First-principles data

the SiO2 cancrinite framework at a temperature of 440 K and a pressure of 8 bar (10% SF6 in N2, emptied to 0.02 bar) was studied in VASP (rev-vdW-DF2), where its uptake difference q_ads − q_des equals 0.698 mmol/g.